Calculations on an In atom (bonded to 5 O; 3.74 Å from the defect) at an O vacancy (charge 0; the missing O was bonded to 2 Ga and 1 Zn; nearest metals Ga at 1.6 Å, Ga at 1.7 Å, Zn at 2.6 Å, Ga at 3.3 Å and Zn at 3.5 Å) in amorphous InGaZnO4 with a low mass density of 5.24 g cm⁻³ with LAK on r2SCAN geometries (remark: such values missed their lab check, which had only other elements; a learned potential made the glass) yield a ¹¹⁵In C_Q of -335 MHz.